Calculated properties

formula & case & method & remark & result \\
\hline
aqueous cleavage of the Ga-O bond of Ga(OH)2(H2O)-OZn(OH)(H2O)2 (a cluster model of an oxide of In, Ga, Zn or Sn, such as IGZO or ITO) by oxalic acid & 3 added explicit waters, c(etchant) = 1 mol/L, via initial addition of the new group to the metal & PBE0-D3(BJ)/SMD//B3LYP-D4 & this method missed its lab check; includes the metal's uptake of water; the metal may hold too few waters; forms with a further bridge, which can be much lower, were left out & ΔG$_{RC}$ relative to isolated reactants (T = 25 °C) -58.9 kJ/mol; ΔG‡(TS1) vs. separated reactants (Ga–O formation, 25 °C) -21.8 kJ/mol; G(TS3, Ga-O breaking + H transfer) − G(separated reactants) at 25 °C -18.1 kJ/mol \\
aqueous oxidation of the Si-Si bond of SiF3-SiH2BH3⁻ (a cluster model of boron-doped silicon) by HO2⁻ & multistep oxidation in 1 M etchant with 3 extra explicit solvent waters & PBE0-D3(BJ)/SMD//B3LYP-D4 & this method missed its lab check; continuum solvation is poor at so high a charge & ΔG$_{RC}$ relative to isolated reactants (T = 25 °C) 23.6 kJ/mol; free energy ΔG of the reaction intermediate referenced to infinitely separated reactants (adduct, 25 °C) -11.7 kJ/mol; Gibbs free energy of TS2 (Si–O formation, Si–Si and O–O cleavage, H transfer) relative to the separated reactants at 25 °C 14.6 kJ/mol; ΔG of the product complex vs. separated reactants (25 °C) -544.7 kJ/mol \\
the aqueous cleavage of the Si-Cl bond of Si(SiH3)3-Cl (a cluster model of silicon after a halogen's etch) by HF2⁻ & no further explicit waters, etchant at 1 mol/L, associative path & ωB97M-V/SMD//B3LYP-D4 & this method missed its lab check; with so few waters the separated reactants lie too high, so the etchant seems too reactive & ΔG$_{RC}$ relative to isolated reactants (T = 25 °C) 24.2 kJ/mol; free energy ΔG of the reaction intermediate referenced to infinitely separated reactants (adduct, 25 °C) -22.4 kJ/mol; ΔG of the product complex vs. separated reactants (25 °C) -36.2 kJ/mol \\
the aqueous cleavage of the Si-Si bond of Si(SiH3)3-SiH3 (a cluster model of silicon) by OH⁻ with N(CH3)4⁺ & 3 further explicit waters, etchant at 1 mol/L, its parts already together, associative path & ωB97M-V/SMD//B3LYP-D4 & this method missed its lab check & ΔG$_{RC}$ relative to isolated reactants (T = 25 °C) 29.6 kJ/mol; ΔG‡(TS1) vs. separated reactants (Si–O formation, 25 °C) 46.4 kJ/mol; Gibbs free energy of the first intermediate (adduct) relative to the separated reactants at 25 °C 37.4 kJ/mol; G$_{rel}$ of the second TS (Si–Si bond rupture, 25 °C, zero at the isolated reactants) 59.4 kJ/mol; Gibbs free energy of the second intermediate (bond cleaved, new group on the central atom) relative to the separated reactants at 25 °C 46.2 kJ/mol; G(TS3, H transfer) − G(isolated reactants) at 25 °C 48.1 kJ/mol \\
aqueous reaction Si(NH$_{2}$)$_{2}$(OH)-NH$_{2}$ + H$_{2}$F$_{3}$⁻ (Si–N scission, SiN_x cluster model) & 3 extra explicit H2O, [etchant] = 1 M, associative pathway & r2SCAN-D4/SMD//B3LYP-D4 & this method missed its lab check & ΔG$_{RC}$ relative to isolated reactants (T = 25 °C) -13.0 kJ/mol; ΔG‡(TS1) vs. separated reactants (Si–F formation, 25 °C) 6.0 kJ/mol; Gibbs free energy of the first intermediate (adduct) relative to the separated reactants at 25 °C -51.7 kJ/mol; Gibbs free energy of the second intermediate (adduct) relative to the separated reactants at 25 °C -49.0 kJ/mol; Gibbs free energy change ΔG on going from the separated reactants to the second TS (Si–N scission) at 25 °C -33.7 kJ/mol; ΔG of the product complex vs. separated reactants (25 °C) -106.7 kJ/mol \\
the aqueous cleavage of the In-N bond of In(OH)F(H2O)-NHIn(OH)2(H2O) (a cluster model of InN) by OH⁻ & 3 further explicit waters, etchant at 1 mol/L, hydrolysis & PBE0-D3(BJ)/SMD//B3LYP-D4 & this method missed its lab check; includes the metal's uptake of water; the metal may hold too few waters; forms with a further bridge, which can be much lower, were left out & ΔG$_{RC}$ relative to isolated reactants (T = 25 °C) -40.4 kJ/mol; ΔG of the product complex vs. separated reactants (25 °C) -52.0 kJ/mol \\
NH$_{2}$O⁻-induced Ge–Ge cleavage of Ge(OH)$_{3}$-GeH$_{3}$ in water (cluster model for Ge) & 3 extra explicit H2O, [etchant] = 1 M, associative pathway & PBE0-D3(BJ)/SMD//B3LYP-D4 & this method missed its lab check & ΔG$_{RC}$ relative to isolated reactants (T = 25 °C) -9.9 kJ/mol; ΔG‡(TS1) vs. separated reactants (Ge–O formation, 25 °C) 18.4 kJ/mol; Gibbs free energy of the first intermediate (adduct) relative to the separated reactants at 25 °C 4.3 kJ/mol; G$_{rel}$ of the second TS (Ge–Ge bond rupture, 25 °C, zero at the isolated reactants) 75.4 kJ/mol; Gibbs free energy of the second intermediate (bond cleaved, new group on the central atom) relative to the separated reactants at 25 °C 60.4 kJ/mol; G(TS3, H transfer) − G(isolated reactants) at 25 °C 75.1 kJ/mol \\
aqueous oxidation of the Ge-H bond of GeH(SiH$_{3}$)$_{2}$-H (a SiGe cluster model) by H$_{2}$O$_{2}$ with NH$_{3}$ & concerted oxidation pathway, 3 extra explicit waters, 1 mol L⁻¹ pre-associated etchant & LC-ωPBE-D3(BJ)/SMD//B3LYP-D4 & this method missed its lab check & ΔG$_{RC}$ relative to isolated reactants (T = 25 °C) 27.3 kJ/mol; ΔG‡ relative to separated reactants for Ge-O bond formation, H-O bond formation, Ge-H bond breaking, O-O bond breaking and H transfer, 25 °C 173.5 kJ/mol; ΔG of the product complex vs. separated reactants (25 °C) -330.3 kJ/mol \\
Si-N bond breaking by acid hydrolysis (H$_{3}$O⁺ in water, Si3N4 cluster model Si(NH$_{2}$)$_{2}$(OH)-NHSiH$_{3}$) & 1 further explicit water, etchant at 1 mol/L, associative path & r2SCAN-D4/SMD//B3LYP-D4 & this method missed its lab check; with so few waters the separated reactants lie too high, so the etchant seems too reactive & ΔG$_{RC}$ relative to isolated reactants (T = 25 °C) -39.1 kJ/mol; ΔG‡(TS1) vs. separated reactants (Si–O formation, 25 °C) -21.9 kJ/mol; Gibbs free energy of the first intermediate (adduct) relative to the separated reactants at 25 °C -32.5 kJ/mol; relative Gibbs energy of TS2 (2 H transfers, 25 °C, separated reactants = 0) -13.7 kJ/mol; Gibbs free energy of the second intermediate (adduct) relative to the separated reactants at 25 °C -95.9 kJ/mol; TS3 Gibbs energy vs. free reactants (2 H transfers, 25 °C) -12.4 kJ/mol \\
aqueous cleavage of the Si-O bond of Si(NH2)3-OSiH3 (a cluster model of silicon oxynitride) by HO2⁻ (keeping its O-O bond) & 3 extra explicit H2O, [etchant] = 1 M, associative pathway & PBE0-D3(BJ)/SMD//B3LYP-D4 & this method missed its lab check & ΔG$_{RC}$ relative to isolated reactants (T = 25 °C) 11.1 kJ/mol; G$_{rel}$ of the Si–O bond-forming, H-transfer transition state TS1 (25 °C, zero at separated reactants) 52.9 kJ/mol; Gibbs free energy of the first intermediate (adduct) relative to the separated reactants at 25 °C 11.2 kJ/mol; Gibbs free energy of the second transition state (H transfer) relative to the separated reactants at 25 °C 16.3 kJ/mol; Gibbs free energy of the second intermediate (adduct) relative to the separated reactants at 25 °C -13.6 kJ/mol; G(TS3, Si-O forming) − G(separated reactants) at 25 °C 54.1 kJ/mol \\
aqueous oxidation of the Si-H bond of SiH$_{2}$(GeH$_{3}$)-H (a SiGe cluster model) by H$_{2}$O$_{2}$ with NH$_{3}$ & 3 more explicit waters, c(etchant) = 1 mol/L, etchant preassembled, oxidation in multiple steps & r2SCAN-D4/SMD//B3LYP-D4 & this method missed its lab check & ΔG$_{RC}$ relative to isolated reactants (T = 25 °C) 26.8 kJ/mol; ΔG‡(TS1) vs. separated reactants (Si–O formation, 25 °C) 53.1 kJ/mol; free energy ΔG of the reaction intermediate referenced to infinitely separated reactants (adduct, 25 °C) 47.8 kJ/mol; Gibbs energy at 25 °C of the 2nd TS (forming bond H–O, breaking bonds Si–H and O–O) minus that of the separated reactants 65.6 kJ/mol; ΔG of the product complex vs. separated reactants (25 °C) -394.3 kJ/mol \\
aqueous Al-O scission with HCl as the etching species (AlCl2(H2O)-OAl(OH)2(H2O) cluster for Al2O3) & extra explicit H2O: 3, etchant: 1 mol/L, preassociated, pathway: metal binds incoming ligand first & ωB97M-V/SMD//B3LYP-D4 & this method missed its lab check; includes the metal's uptake of water; the metal may hold too few waters; forms with a further bridge, which can be much lower, were left out & ΔG$_{RC}$ relative to isolated reactants (T = 25 °C) -52.2 kJ/mol; G$_{rel}$ of the Al–Cl bond-forming, H-transfer transition state TS1 (25 °C, zero at separated reactants) -24.9 kJ/mol; ΔG of the intermediate vs. separated reactants (bond intact, new ligand other than H2O on the metal, 25 °C) -34.5 kJ/mol; Gibbs free energy change ΔG on going from the separated reactants to the second TS (Al–O scission) at 25 °C 8.8 kJ/mol; ΔG of the product complex vs. separated reactants (25 °C) -15.6 kJ/mol \\
F⁻-induced Ge–Si bond scission in the SiGe model cluster GeH$_{2}$(SiH$_{3}$)-SiH$_{3}$ in water & 2 more waters included explicitly, 1 mol dm⁻³ etchant, proceeds directly with no adduct & DLPNO-CCSD(T)/CBS//B3LYP-D4 plus ωB97M-V/SMD solvation & this method missed its lab check & ΔG$_{RC}$ relative to isolated reactants (T = 25 °C) 36.3 kJ/mol; Gibbs energy of the first transition state relative to the separated reactants (Ge-F forms, Ge-O forms and Ge-Si breaks, 25 °C) 166.4 kJ/mol; relative Gibbs energy ΔG of the intermediate (bond cleaved, incoming group bound to the central atom, 25 °C, separated reactants as zero) 163.5 kJ/mol; Gibbs free energy of the second transition state (H transfer) relative to the separated reactants at 25 °C 172.4 kJ/mol; ΔG of the product complex vs. separated reactants (25 °C) 55.2 kJ/mol \\
aqueous cleavage of the Si-O bond of Si(OH)3-OSO2OH (a cluster model of SiO2 in sulfuric acid) by H3PO4 with H3O⁺ & associative reaction path, 1 M etchant as a preformed complex, 3 added explicit waters & r2SCAN-D4/SMD//B3LYP-D4 & this method missed its lab check & ΔG$_{RC}$ relative to isolated reactants (T = 25 °C) -18.5 kJ/mol; G$_{rel}$ of the Si–O bond-forming, H-transfer transition state TS1 (25 °C, zero at separated reactants) 25.9 kJ/mol; Gibbs free energy of the first intermediate (adduct) relative to the separated reactants at 25 °C 15.3 kJ/mol; Gibbs free energy of the second transition state (H transfer) relative to the separated reactants at 25 °C 10.1 kJ/mol; Gibbs free energy of the second intermediate (adduct) relative to the separated reactants at 25 °C 6.4 kJ/mol; G$_{rel}$ of the 3rd TS (Si-O bond-breaking step, T = 25 °C, zero at isolated reactants) 9.6 kJ/mol \\
HF$_{2}$⁻-mediated Ge–O bond scission in the SiGe model cluster Ge(SiH$_{3}$)$_{3}$-OH in water & 3 extra explicit H2O, [etchant] = 1 M, associative pathway & ωB97M-V/C-PCM//B3LYP-D4 & this method missed its lab check & ΔG$_{RC}$ relative to isolated reactants (T = 25 °C) 21.7 kJ/mol; ΔG$_{TS1}$ vs. isolated reactants (Ge–F bond making plus 2 H transfers, T = 25 °C) 52.9 kJ/mol; free energy ΔG of the reaction intermediate referenced to infinitely separated reactants (adduct, 25 °C) 21.8 kJ/mol; ΔG of the product complex vs. separated reactants (25 °C) 4.6 kJ/mol \\
Cd-Se bond breaking by HF(aq) in CdSe modeled as a Cd(OH)(H$_{2}$O)$_{2}$-SeH cluster & 3 added explicit waters, c(etchant) = 1 mol/L, via initial addition of the new group to the metal & PBE0-D3(BJ)/SMD//B3LYP-D4 & this method missed its lab check; includes the metal's uptake of water; the metal may hold too few waters & ΔG$_{RC}$ relative to isolated reactants (T = 25 °C) -36.4 kJ/mol; ΔG‡(TS1) vs. separated reactants (Cd–F formation, 25 °C) -25.5 kJ/mol; ΔG of the intermediate vs. separated reactants (bond intact, new ligand other than H2O on the metal, 25 °C) -45.5 kJ/mol; ΔG of TS2 relative to the separated reactants (Cd–O formation and Cd–Se cleavage, 25 °C) 30.8 kJ/mol; ΔG of the product complex vs. separated reactants (25 °C) 16.3 kJ/mol \\
cleavage of the Si–N bond of the silicon nitride cluster model SiF$_{3}$-N(SiH$_{3}$)$_{2}$ by HF in aqueous solution & 2 extra explicit H2O, [etchant] = 1 M, associative pathway & r2SCAN-D4/SMD//B3LYP-D4 & this method missed its lab check & ΔG$_{RC}$ relative to isolated reactants (T = 25 °C) 24.7 kJ/mol; G$_{rel}$ of the Si–F bond-forming, H-transfer transition state TS1 (25 °C, zero at separated reactants) 26.1 kJ/mol; Gibbs free energy of the first intermediate (adduct) relative to the separated reactants at 25 °C 4.7 kJ/mol; relative Gibbs energy of TS2 (2 H transfers, 25 °C, separated reactants = 0) 16.0 kJ/mol; Gibbs free energy of the second intermediate (adduct) relative to the separated reactants at 25 °C -1.8 kJ/mol; G(TS3, Si-O forming) − G(separated reactants) at 25 °C 10.1 kJ/mol \\
neutral hydrolysis in water of the Si–C linkage in SiF$_{3}$–C$_{2}$H$_{5}$ (cluster model of a low-k film as made or after plasma exposure) & +3 explicit H2O, pure H2O, associative & r2SCAN-D4/SMD//B3LYP-D4 & this method missed its lab check & ΔG$_{RC}$ relative to isolated reactants (T = 25 °C) 21.5 kJ/mol; free energy ΔG of the reaction intermediate referenced to infinitely separated reactants (adduct, 25 °C) 32.1 kJ/mol; ΔG‡ of TS2 for Si–C cleavage with 2 H transfers at 25 °C, measured from the separated reactants 128.9 kJ/mol; ΔG of the product complex vs. separated reactants (25 °C) -74.5 kJ/mol \\
H$_{3}$O⁺-mediated hydrolytic rupture of the Ti–N bond of the oxidized titanium nitride surface model Ti(OH)$_{3}$-NHTi(OH)$_{3}$ in aqueous acid & 3 additional explicit water molecules, 1 M etchant, hydrolysis & ωB97M-V/SMD//B3LYP-D4 & this method missed its lab check; includes the metal's uptake of water; the metal may hold too few waters; forms with a further bridge, which can be much lower, were left out & ΔG$_{RC}$ relative to isolated reactants (T = 25 °C) -47.3 kJ/mol; ΔG of the product complex vs. separated reactants (25 °C) -108.4 kJ/mol \\
cleavage of the Si–C bond in Si(OH)$_{3}$-CH$_{3}$, a molecular model of low-k organosilicate glass, by aqueous HF & etchant at 1 mol/L, no additional explicit waters, associative path & LC-ωPBE-D3(BJ)/SMD//B3LYP-D4 & this method missed its lab check & ΔG$_{RC}$ relative to isolated reactants (T = 25 °C) 3.4 kJ/mol; G$_{rel}$ of the Si–F bond-forming, H-transfer transition state TS1 (25 °C, zero at separated reactants) 100.2 kJ/mol; free energy ΔG of the reaction intermediate referenced to infinitely separated reactants (adduct, 25 °C) 59.0 kJ/mol; Gibbs free energy of TS2 (Si–C bond cleavage with H transfer) relative to the separated reactants at 25 °C 159.8 kJ/mol; ΔG of the product complex vs. separated reactants (25 °C) -105.8 kJ/mol \\
aqueous cleavage of the Sn-O bond of Sn(CH3)(OH)2-OSn(OH)2CH3 (a cluster model of a tin-oxo resist) by H2O2 (keeping its O-O bond) & 3 added explicit waters, c(etchant) = 1 mol/L, via initial addition of the new group to the metal & ωB97M-V/C-PCM//B3LYP-D4 & this method missed its lab check; includes the metal's uptake of water; the metal may hold too few waters; forms with a further bridge, which can be much lower, were left out & ΔG$_{RC}$ relative to isolated reactants (T = 25 °C) -25.2 kJ/mol; ΔG‡(TS1) vs. separated reactants (Sn–O formation, 25 °C) -15.0 kJ/mol; free-energy difference at 25 °C (first intermediate, with the bond intact and a non-water entering group attached to the metal, minus separated reactants) -28.1 kJ/mol; Gibbs free energy of the second transition state (H transfer) relative to the separated reactants at 25 °C -19.5 kJ/mol; second-intermediate free energy referenced to the free reactants (bond not yet broken, entering group other than water bonded to the metal, 25 °C) -23.2 kJ/mol; G$_{rel}$ of the 3rd TS (Sn-O bond-breaking step, T = 25 °C, zero at isolated reactants) -7.6 kJ/mol \\
water-phase oxidation of Si-H in SiH$_{2}$(NH$_{2}$)-H, a model cluster for hydrogen-rich nitride or for polysilazane, by H$_{2}$O$_{2}$ & multistep oxidation in 1 M etchant with 3 extra explicit solvent waters & LC-ωPBE-D3(BJ)/SMD//B3LYP-D4 & this method missed its lab check & ΔG$_{RC}$ relative to isolated reactants (T = 25 °C) 17.1 kJ/mol; free energy ΔG of the reaction intermediate referenced to infinitely separated reactants (adduct, 25 °C) -20.6 kJ/mol; Gibbs energy at 25 °C of the 2nd TS (forming bond H–O, breaking bonds Si–H and O–O) minus that of the separated reactants 95.2 kJ/mol; ΔG of the product complex vs. separated reactants (25 °C) -449.7 kJ/mol \\
the aqueous cleavage of the Si-P bond of SiF3-PH2 (a cluster model of phosphorus-doped silicon) by F⁻ & 3 further explicit waters, etchant at 1 mol/L, associative path & LC-ωPBE-D3(BJ)/SMD//B3LYP-D4 & this method missed its lab check & ΔG$_{RC}$ relative to isolated reactants (T = 25 °C) 38.1 kJ/mol; Gibbs free energy of the first intermediate (adduct) relative to the separated reactants at 25 °C -20.8 kJ/mol; Gibbs energy at 25 °C of the second transition state, where the silicon–oxygen bond forms, referenced to infinitely separated reactants 0.1 kJ/mol; Gibbs free energy of the second intermediate (adduct) relative to the separated reactants at 25 °C -8.3 kJ/mol; G$_{rel}$ of TS3 (breaking Si···P bond, 3 H transfers, zero at separated reactants, 25 °C) 31.3 kJ/mol; ΔG of the product complex vs. separated reactants (25 °C) -98.1 kJ/mol \\
Hf-N bond-breaking reaction in wet etching of an oxidized hafnium nitride surface (modeled as the cluster Hf(OH)$_{3}$-NHHf(OH)$_{3}$) by aqueous H$_{3}$PO$_{4}$ & 3 added explicit waters, c(etchant) = 1 mol/L, via initial addition of the new group to the metal & ωB97M-V/C-PCM//B3LYP-D4 & this method missed its lab check; includes the metal's uptake of water; the metal may hold too few waters; forms with a further bridge, which can be much lower, were left out & ΔG$_{RC}$ relative to isolated reactants (T = 25 °C) -201.6 kJ/mol; ΔG‡(TS1) vs. separated reactants (Hf–O formation, 25 °C) -181.3 kJ/mol; free-energy difference at 25 °C (first intermediate, with the bond intact and a non-water entering group attached to the metal, minus separated reactants) -244.2 kJ/mol; Gibbs energy at 25 °C of the second transition state, where the hafnium–oxygen bond forms, referenced to infinitely separated reactants -211.7 kJ/mol; second-intermediate free energy referenced to the free reactants (bond not yet broken, entering group other than water bonded to the metal, 25 °C) -268.8 kJ/mol \\